[r²SCAN] C2 Te1 Y2 (space group C2/m): contribution of carbon p states to the DOS at the Fermi energy = 0.104 per eV per atom of any kind
[r²SCAN] ScWC2 (space group P63/mmc): contribution of carbon p states to the DOS at the Fermi energy = 0.328 per eV per atom of any kind